Calculated properties

According to DFT (r2SCAN), a Zn atom (bonded to 4 O; 3.93 Å from the defect) at interstitial H (charge -1; as H on metal; nearest metals Zn at 1.7 Å, In at 2.0 Å, Zn at 2.7 Å, In at 2.8 Å and Zn at 2.9 Å) in amorphous In-Zn-O with In:Zn = 1:2 (remark: not checked against measurements; a learned potential made the glass; usually not the lowest form at this charge; includes a lasting rearrangement of the glass; without the cell's charged background, about 0.2 eV higher per unit of positive charge; with the core hole its sign may differ) has a Zn 1s BE shift (initial state only) vs. mean Zn BE of the defect-free film of -0.19 eV and an initial-state Zn 1s core-level binding energy shift relative to the same atom in the defect-free structure of 0.01 eV. According to r2SCAN with HSE06 band edges, a boron interstitial in ordered In0.25Al0.75As (space group P-43m) (atomically ordered alloy) (remark: a lower state may be missing; a further charge may be stable) has a lower end of the stable charge-state range of -1 e. According to r2SCAN on HSE06 geometries, sulfur incorporated on the oxygen sublattice in ordered Hf0.5Zr0.5O2 (space group Pc) (polar orthorhombic phase, Hf and Zr in alternate (001) planes, charge +1, spin 1/2, on the O site with 2 Hf and 1 Zr at a mean 2.11 Å, about C1 symmetry, nucleus: O with 2 Hf at 2.05 to 2.26 Å and 1 Zr at 2.17 Å, 2.74 Å from the atom with the most spin) (remark: this charge is never the stable one; in a test radical the isotropic part was over 25% off the all-electron value) has an isotropic hyperfine interaction with the oxygen-17 nucleus of -32.8 MHz and a ¹⁷O anisotropic HFCC A_aniso (A∥ = A_iso + 2A_aniso) of -18.8 MHz. According to HSE06 on r2SCAN geometries, an In atom (bonded to 6 O; to 5 O without the defect; 3.77 Å from the defect) at an O vacancy holding one H (charge -1; as H on metal; the missing O was bonded to 2 In and 2 Zn; nearest metals Zn at 1.7 Å, In at 2.2 Å, Zn at 2.3 Å, In at 2.6 Å and Zn at 3.7 Å) in amorphous In-Ga-Zn oxide (In:Ga:Zn = 3:1:1) (remark: such values missed their lab check, which had only other elements; a learned potential made the glass; it may ionize in a larger cell; metals trap two of the electrons, and in HSE06 such forms are almost never as stable as charge +1) has a C_Q (e²qQ/h) of ¹¹⁵In of 258 MHz. According to LC-ωPBE-D3(BJ)/SMD//B3LYP-D4, the Ge-Ge bond-breaking attack of HF2⁻(aq) on the Ge(GeH3)(OH)2-GeH3 cluster model of germanium (4 additional explicit water molecules, 1 M etchant, direct pathway without an adduct, not the lowest path found) (remark: this method missed its lab check; ωB97M-V's barriers for Ge and SiGe are far above those from measured etch rates) has a Δ‡G at 25 °C (greatest increase from the reactants or any preceding local minimum) of 130.5 kJ/mol. According to HISS, a carbon interstitial next to a nitrogen interstitial in diamond cubic elemental silicon (space group Fd-3m) (spin-polarized, total moment 1 μB at charge state 0 and 0 μB at charge state -1) (remark: such values missed their lab check) has a luminescence band width at 0 K for capture of a hole by the defect with charge -1 of 0.17 eV. According to rev-vdW-DF2//r2SCAN+rVV10, the ligand transfer F* + Zn(CH3)2 → CH3* + ZnF(CH3), which hands CH3 to a top Sc atom (originally bonded to 5 F) on ScF3(100) at its fivefold site (1.62 nm² cell) (remark: not checked against measurements; the product has a lower form) has a ΔE (separated reactants → separated products) of 2.07 eV. At the LAK ΔSCF on r2SCAN geometries level, the nearest metal to an H on metal at interstitial H (charge -1) in am-InGaZnO4 (remark: not checked against measurements; a learned potential made the glass; without the cell's charged background, about 0.2 eV higher per unit of positive charge; some sites include a lasting rearrangement of the glass; most sites probably have a lower form) shows an average In 3d binding energy shift for 17 sites occupied by In, with respect to the In average in the defect-free film of -0.04 eV, a min. ΔBE(In 3d) (17 In sites, vs. mean In BE of the defect-free film) of -0.49 eV, a ΔBE(In 3d) relative to the In mean in the defect-free film (max of 17 In sites) of 0.24 eV, an In 3d core-level binding energy shift relative to the In average in the defect-free film, averaged over the 9 sites bonded to 4 O and 1 H of 0.04 eV and an average Zn 2p binding energy shift for 31 sites occupied by Zn, with respect to the Zn average in the defect-free film of -0.06 eV. According to RPBE on r2SCAN geometries, one impact of a neutral 25 eV Ar atom on α-cristobalite SiO2(101) slab bearing 4.9 fluorine atoms per square nanometer (incidence normal to the surface, impact site 0.1 Å from the uppermost Si atom, passing 0.72 Å from F sitting 1.3 Å above the top and 0.10 Å from Si sitting 0.1 Å below the top, target at 0 K) (remark: not checked against measurements; one trajectory, not a mean) has a reaction energy for initial slab + free projectile → relaxed slab + outgoing species at rest of 4.24 eV. At the ωB97X-D3(BJ) level, the product complex for the gas-phase protonolysis reaction Pt(CH2CHCH2)2 + HBr → Pt(CH2CHCH2)Br + CH3CHCH2 (S = 0) shows a S_rel (298 K, 1 bar, separated reactants as zero) of -126.1 J/(mol K) and a net Hirshfeld charge on the first reactant moiety of 0.30 e. At the DD-PBE0 on HSE06 geometries level, Al on Zr's site next to Al on Zr's site in monoclinic ZrO2 (space group P21/c) (charge -1, spin 1/2, about C1 symmetry, nucleus: Zr with 7 O at 2.09 to 2.25 Å, 3.42 Å from the atom with the most spin) (remark: this charge is never the stable one; the sign means little, as η is near 1) shows a CQ(⁹¹Zr) of 24.3 MHz. According to RPBE//rev-vdW-DF2, CH3-precovered Rh(111) (7.0 CH3 per nm²) with adsorbed Al(CH3)3 (1.01 nm² of surface per periodic cell) (remark: a rough estimate, and no saddle; the path's top lies elsewhere) has an energy required to push the molecule through the adsorbed layer, relative to the gas of 1.67 eV. At the ωB97M-V//r2SCAN+rVV10 level, ClF3 adsorbed on hydroxylated β-Ga2O3(010), with 5.8 terminal OH and 5.8 bridging OH per nm² (coverage 0.73 per nm², intact) (remark: not checked against measurements; partly dissociated, with a bond stretched by over 18%; at best metastable, as a reacted form is lower in r2SCAN+rVV10) shows an electronic adsorption energy ΔE_ads, exothermic negative of -0.92 eV. According to ωB97X-D3(BJ), gaseous RhHClF(CO) has a dipole moment of 1.14 D. At the ωB97M-V/C-PCM//B3LYP-D4 level, neutral Ti–O bond hydrolysis in Ti(OH)3–OTi(OH)3 (TiO2 cluster model) in water (hydrolysis in pure H₂O, 2 explicit waters in addition to the reactants) (remark: this method missed its lab check; the metal has fewer neighbors than in many solids, so may react far more easily than its film; the metal may hold too few waters; ωB97M-V's barriers on metals are below measured ones; forms with a further bridge, which can be much lower, were left out) shows a Δ‡G at 25 °C (greatest increase from the reactants or any preceding local minimum) of 39.0 kJ/mol and a common logarithm of the transition-state theory (TST) rate per bond per second in pure water at 25 °C of 6.0. At the ωB97M-V with measured sublimation enthalpies and rev-vdW-DF2's formation energy of the solid level, the reaction Ti(N(CH3)2)3Cp(g) + 2 SiH4(g) → TiSi2(s) + CpH(g) + 3 CH3NCH2(g) + 5 H2(g) (remark: this method missed its lab check) shows a reaction enthalpy ΔH at T = 298 K of 2.82 eV. According to optB88-vdW on rev-vdW-DF2 geometries, an ordered monolayer of the carboxylic acid C11H5F17O2 (R-COOH → RCOO* + H*, R = 1H,1H,2H,2H-perfluorodecyl, H* on a surface anion) on bare wurtzite ZnO(10-10) (remark: not checked against measurements; a small difference, which magnifies errors) has a reaction energy per additional molecule as coverage goes from 1.99 to 2.39 nm⁻² (negative if favourable) of -3.8 eV and a reaction energy per additional molecule as coverage goes from 2.39 to 2.98 nm⁻² (negative if favourable) of -3.6 eV. According to r2SCAN+rVV10, the reaction Si-O + HBr → Si-Br + H-O of one molecule with one Si-O bond in amorphous SiO_x network with stoichiometry x = 1.75 (represented by Si40O70) (attack on Si bonded to 3 O and 1 Si, at one 1.63 Å bond chosen for a low-energy TS, the leaving O linking 2 Si at 129°) (remark: this method missed its lab check on reaction energies; the glass is a bond-switching model) has an energy of reaction from the separated gas molecule and glass, negative when energetically favored of 0.09 eV. According to r2SCAN ΔSCF, a Zn atom (neighbours O at 1.96, 1.97, 2.02 and 2.06 Å; nearest metal Zn at 2.67 Å) in a-In–Ga–Zn–O with cation ratio In:Ga:Zn = 2:1:3 (non-defective cell, melt-quench realization 3) (remark: not checked against measurements; a learned potential made the glass) has a core-electron binding energy shift ΔCEBE of Zn 2p from the Zn mean in the defect-free film of 0.38 eV. At the ωB97M-V/SMD//B3LYP-D4 level, the intermediate in the aqueous cleavage of the Ga-N bond of GaCl2(H2O)-NHGa(OH)2(H2O) (a cluster model of GaN) by HF with H3O⁺ (3 further explicit waters, etchant at 1 mol/L, its parts already together, a path on which the metal first binds the new group; at this point: with the bond whole and a new group other than water on the metal) shows a Wiberg bond index of the Ga–N bond to the leaving group of 0.56, an IAO atomic charge at the Ga centre of 1.09 e, a leaving-nitrogen IAO charge of -0.95 e and a Wiberg bond index (WBI) for the new Ga-F bond of 0.49. At the hybrid DFT (HSE06) level, germanium incorporated on the gallium sublattice next to lithium incorporated on the gallium sublattice in wurtzite gallium(III) nitride (space group P63mc) (charge 0, spin 1/2, about Cs symmetry, nucleus: Ga with 4 N at 1.93 to 1.95 Å, 1.94 Å from the atom with the most spin) (remark: the isotropic part lacks core polarization) shows a ⁶⁹Ga isotropic hyperfine coupling of -96.3 MHz and an anisotropic part (A∥ − a_iso)/2 of the ⁶⁹Ga hyperfine interaction of -0.72 MHz. According to PBEsol ΔSCF on HSE06 geometries, a Si atom (bonded to 1 O at 1.55 Å and 3 Si at 2.36 to 2.41 Å; 1.5 Å from the defect's centre; 0.7 Å into the Si from the interface) at an O dangling bond (backed by one Si) (charge -1; 0.8 Å into the amorphous SiO2 from the interface) in a stack of Si(111)–SiO2 interface model 2 (remark: atoms' shifts narrowly missed their lab check; one small model of the interface; the frozen core made Si's shifts 12% too large in test molecules) has a ΔEB(Si 2p) referenced to the mean EB inside the Si without the defect of -0.77 eV, a Si 2p initial-state shift with respect to the average binding energy in the interior of the silicon without the defect of -1.23 eV and a final-state shift ΔEFS(Si 2p) from the mean line inside defect-free Si of 0.46 eV. According to DFT-PBEsol, the band of the bend of OH bonded to two Hf (the 3rd highest in wavenumber of 6 such; one mode per cell) at the reacting site after the step O-H* + TaCl5 → O-TaCl4* + HCl on OH-covered monoclinic HfO2(-111) (2.3 terminal OH nm⁻², 2.3 bridging OH nm⁻²) (cell covering 1.3 square nanometres) (remark: such values missed their lab check in r2SCAN+rVV10; the product may have lower forms) has a band position (harmonic approximation) of 1025 cm⁻¹. At the DFT (r2SCAN) level, NbAl3 (niobium trialuminide) (space group I4/mmm) (D022, uniaxial [001] tension under a fixed hydrostatic pressure of 8 GPa, all other stress components relaxed, stress and strain taken as increments from the hydrostatic state) shows a H(ε = 15%) − H(ε = 0) in tension of 269.3 meV atom⁻¹ and a H(ε = 17.5%) − H(ε = 0) in tension of 350.3 meV atom⁻¹.